formula	system	method	remark	d(Mo–H) of the new bond in the product [Å]
hydroxylated monoclinic ZrO2(-111), with 4.5 bridging OH per nm², carrying the product of O-H* + Mo(MeCp)(CO)2(NO) → O-Mo(CO)2(NO)* + MeCpH	reaction Mo(CO)2(NO)* + H2 → Mo(CO)(NO)(H2)* + CO (with further changes of bonds, with the co-reactant's H-H bond parted), 1.33 nm² of surface per supercell	r2SCAN+rVV10	other bonds change too; the reference surface relaxed to a lower form	1.85
AlN(0001), with NH2 on three in four of the top Al atoms and NH3 on the rest, carrying the product of N-H* + MoO2(acac)2 → N-MoO(OH)(acac)2*	reaction MoO(OH)(acac)2* + H2 → MoHO(acac)2* + H2O, 1.00 nm² cell	r2SCAN+rVV10	the polar slab has an unscreened field; the precursor's own reaction is doubtful; the reference surface relaxed to a lower form	1.72
wurtzite CoO(0001) with 5.7 bridging OH per nm² (a model of cobalt's native oxide), carrying the product of O-H* + Mo(NtBu)2(NMe2)2 → O-Mo(NtBu)2(NMe2)* + HNMe2	reaction Mo(NtBu)2(NMe2)* + H2 → MoH(NtBu)2* + HNMe2, 1.40 nm² of surface per supercell	r2SCAN+rVV10	the reference surface relaxed to a lower form	1.72
Si(100)-(2×1), with one H on each dimer atom, carrying the product of Mo(C6H6)2 → Mo(C6H6)* + C6H6	reaction Mo(C6H6)* + H2 → Mo(H2)* + C6H6 (with further changes of bonds, with the co-reactant's H-H bond parted), 1.18 nm² of surface per supercell	r2SCAN+rVV10	other bonds change too; the precursor's own reaction is doubtful; the reference surface isn't in its lowest form; the reference surface relaxed to a lower form	1.68
O-bound tris(dimethylamido)molybdenum fragment from the reaction of Mo(NMe2)4 with surface O-H (byproduct HNMe2) on amorphous HfO₂ having 6.7 OH per nm²	reaction Mo(NMe2)3* + H2 → MoH(NMe2)2* + HNMe2, 1.19 nm² of surface per supercell	r2SCAN+rVV10	one patch of a glass that a learned potential made; the precursor's own reaction is doubtful	1.80
O-MoO₂Br*-bearing amorphous WO₃ surface (4.1 OH per nm², representing native WOx) formed by O-H* + MoO₂Br₂ → O-MoO₂Br* + HBr	reaction MoO2Br* + H2 → MoHO2* + HBr, 1.46 nm² of surface per supercell	r2SCAN+rVV10	one patch of a glass that a learned potential made	1.71
amorphous TiO₂ (4.1 OH per nm²) that has undergone O-H* + MoOCl₄ → O-MoOCl₃* + HCl	reaction MoOCl3* + H2 → MoHOCl2* + HCl, 1.46 nm² of surface per supercell	r2SCAN+rVV10	one patch of a glass that a learned potential made	1.68